Calculated properties

Within r2SCAN, an O atom (bonded to 2 In, 1 Ga and 1 Zn; 3.95 Å from the defect) at an O vacancy holding two H (charge 0; as two H on metals; the missing O was bonded to 3 Zn; nearest metals Zn at 1.6 Å, Zn at 2.1 Å, Zn at 2.3 Å, Zn at 3.1 Å and In at 3.7 Å) in amorphous InGaZnO4 (cooled at 270 K/ps) (remark: such values missed their lab check; a learned potential made the glass) is found to have a ¹⁷O quadrupolar coupling constant C_Q of -3.09 MHz and an asymmetry η_Q of the quadrupole coupling tensor of 0.76.